Calculated properties

MoZrC2 (R3m); DFT-HSE06; electronic DOS in a window of about ±0.2 eV centered on the Fermi energy 0.494 states/eV per atom
Zr2HfSc (P4/mmm); DFT-r2SCAN; electronic DOS in a window of about ±0.2 eV centered on the Fermi energy 1.430 states/eV per atom; average electron speed at the Fermi level 3.096 10⁵ m/s; directionally averaged bare plasma frequency 4.612 eV; in-plane Drude plasma frequency 4.752 eV; free-carrier plasma energy in the c direction 4.317 eV; ρ0λ averaged over transport directions 8.670 10⁻¹⁶ Ω m²
Mn3CrMo2 (R-3m), (0001) in-plane biaxial strain of -0.5%; DFT-HSE06; electronic DOS in a window of about ±0.2 eV centered on the Fermi energy 0.871 states/eV per atom; E_strain 0.762 meV per atom; average in-plane normal stress (+ tensile, − compressive) -2.432 GPa
Zn2AgCa (R3m); DFT-r2SCAN; electronic DOS in a window of about ±0.2 eV centered on the Fermi energy 0.443 states/eV per atom; average electron speed at the Fermi level 7.775 10⁵ m/s; directionally averaged bare plasma frequency 6.579 eV; in-plane Drude plasma frequency 7.416 eV; free-carrier plasma energy in the c direction 4.459 eV; ρ0λ averaged over transport directions 10.79 10⁻¹⁶ Ω m²
LaRuIrB2 (I-4m2); HSE12s; electronic DOS in a window of about ±0.2 eV centered on the Fermi energy 0.166 states/eV per atom; Hill-averaged shear modulus GH 82.46 GPa; Hill Young's modulus EH 205.7 GPa; second-order elastic constant C11 359.4 GPa; second-order elastic constant C12 93.72 GPa; second-order elastic constant C13 47.31 GPa
Ba2In3Ge (R-3m); DFT-HSE06; electronic DOS in a window of about ±0.2 eV centered on the Fermi energy 0.380 states/eV per atom; Hill-averaged shear modulus GH 26.88 GPa; Hill Young's modulus EH 65.13 GPa; second-order elastic constant C11 78.23 GPa; second-order elastic constant C12 21.67 GPa; second-order elastic constant C13 20.47 GPa
SrZrAu2 (P4/mmm), on the lattice of SrZrPd2; DFT-PBEsol; electronic DOS in a window of about ±0.2 eV centered on the Fermi energy 0.938 states/eV per atom
Au2Al (Cmc21); DFT-r2SCAN; electronic DOS in a window of about ±0.2 eV centered on the Fermi energy 0.259 states/eV per atom; directionally averaged bare plasma frequency 6.763 eV; ρ0λ averaged over transport directions 11.83 10⁻¹⁶ Ω m²
TiCuAl (Imma); DFT-PBEsol; electronic DOS in a window of about ±0.2 eV centered on the Fermi energy 0.828 states/eV per atom; spin polarization P close to the Fermi level -16.96 %; Hill-averaged shear modulus GH 84.15 GPa; Hill Young's modulus EH 209.0 GPa; largest on-site spin moment 0.706 μB; Poisson's ratio νH in the Hill approximation 0.242
anti-CdI2-type W2C; SG4; electronic DOS in a window of about ±0.2 eV centered on the Fermi energy 0.474 states/eV per atom; average electron speed at the Fermi level 6.866 10⁵ m/s; directionally averaged bare plasma frequency 7.138 eV; in-plane Drude plasma frequency 6.543 eV; free-carrier plasma energy in the c direction 8.199 eV; ρ0λ averaged over transport directions 7.220 10⁻¹⁶ Ω m²
Ti4PAsBiSb (P2/m), (001) in-plane biaxial strain of +1.5%; LAK; electronic DOS in a window of about ±0.2 eV centered on the Fermi energy 0.609 states/eV per atom
Hf2C (P-3m1); DFT-r2SCAN; electronic DOS in a window of about ±0.2 eV centered on the Fermi energy 0.615 states/eV per atom; average electron speed at the Fermi level 3.585 10⁵ m/s; directionally averaged bare plasma frequency 4.027 eV; in-plane Drude plasma frequency 4.476 eV; free-carrier plasma energy in the c direction 2.930 eV; ρ0λ averaged over transport directions 13.68 10⁻¹⁶ Ω m²
MoV2Ti (Fm-3m); DFT-r2SCAN; electronic DOS in a window of about ±0.2 eV centered on the Fermi energy 1.721 states/eV per atom; average electron speed at the Fermi level 3.621 10⁵ m/s; Hill-averaged shear modulus GH 35.94 GPa; Hill Young's modulus EH 101.3 GPa; second-order elastic constant C11 263.4 GPa; second-order elastic constant C12 148.1 GPa
SnTe2 (P63/mmc); rVV10; electronic DOS in a window of about ±0.2 eV centered on the Fermi energy 0.683 states/eV per atom
AuY (Cmcm); MS-PBEl; electronic DOS in a window of about ±0.2 eV centered on the Fermi energy 0.731 states/eV per atom; average electron speed at the Fermi level 3.795 10⁵ m/s
Au2InSb (R-3m); DFT (LDA); electronic DOS in a window of about ±0.2 eV centered on the Fermi energy 0.454 states/eV per atom; average electron speed at the Fermi level 10.79 10⁵ m/s
Rh2GaB2 (I4/mmm); HISS+SOC; electronic DOS in a window of about ±0.2 eV centered on the Fermi energy 0.224 states/eV per atom
Sc2Mn3Ir (R-3m); DFT-r2SCAN (remark: doubtful: it relaxed to a cell whose proportions differ from the given one's by over 8%); electronic DOS in a window of about ±0.2 eV centered on the Fermi energy 1.231 states/eV per atom; spin polarization P close to the Fermi level -43.74 %; Hill-averaged shear modulus GH 53.59 GPa; Hill Young's modulus EH 132.2 GPa; second-order elastic constant C11 149.7 GPa; second-order elastic constant C12 54.26 GPa
Pd2In3 (P-3m1); SCAN; electronic DOS in a window of about ±0.2 eV centered on the Fermi energy 0.268 states/eV per atom
BaSrAl4 (F-43m); MS-PBEl; electronic DOS in a window of about ±0.2 eV centered on the Fermi energy 0.524 states/eV per atom
V5Os (Cmmm); optPBE-vdW; electronic DOS in a window of about ±0.2 eV centered on the Fermi energy 1.031 states/eV per atom
Fe3Ni4Ga (P4/mmm); HISS (remark: doubtful: it relaxed to a cell whose proportions differ from the given one's by over 8%); electronic DOS in a window of about ±0.2 eV centered on the Fermi energy 0.190 states/eV per atom; spin polarization P close to the Fermi level 12.58 %; largest on-site spin moment 3.560 μB
Zn2AgLa (R-3m); HISS+SOC; electronic DOS in a window of about ±0.2 eV centered on the Fermi energy 0.723 states/eV per atom; average electron speed at the Fermi level 5.199 10⁵ m/s
Zn4Cu2Rh (I4/mmm), lattice fixed to that of RhPt2Zn4; LAK; electronic DOS in a window of about ±0.2 eV centered on the Fermi energy 0.293 states/eV per atom
HfFe4Si3 (P4/mmm); DFT-PBEsol; electronic DOS in a window of about ±0.2 eV centered on the Fermi energy 0.352 states/eV per atom; Hill-averaged shear modulus GH 128.4 GPa; Hill Young's modulus EH 327.6 GPa; second-order elastic constant C11 409.0 GPa; second-order elastic constant C12 161.5 GPa; second-order elastic constant C13 163.0 GPa
CuRh2Ge (Fm-3m); DFT (LDA); electronic DOS in a window of about ±0.2 eV centered on the Fermi energy 0.388 states/eV per atom; average electron speed at the Fermi level 5.157 10⁵ m/s
ScGa2 (Cmcm); r2SCAN+D3(BJ); electronic DOS in a window of about ±0.2 eV centered on the Fermi energy 0.503 states/eV per atom
V6CN2 (P312); HSE12; electronic DOS in a window of about ±0.2 eV centered on the Fermi energy 0.280 states/eV per atom; Hill-averaged shear modulus GH 166.6 GPa; Hill Young's modulus EH 423.7 GPa; second-order elastic constant C11 526.3 GPa; second-order elastic constant C12 189.4 GPa; second-order elastic constant C13 202.0 GPa
Ba2SrNa (F-43m); rev-vdW-DF2; electronic DOS in a window of about ±0.2 eV centered on the Fermi energy 1.494 states/eV per atom
Ni2AuPtSi2 (P3m1); SCAN; electronic DOS in a window of about ±0.2 eV centered on the Fermi energy 0.362 states/eV per atom
CsC2 (I4/mmm); MS-PBEl; electronic DOS in a window of about ±0.2 eV centered on the Fermi energy 1.375 states/eV per atom; average electron speed at the Fermi level 1.509 10⁵ m/s
AuYSi (P-62m); LDA (VWN); electronic DOS in a window of about ±0.2 eV centered on the Fermi energy 0.190 states/eV per atom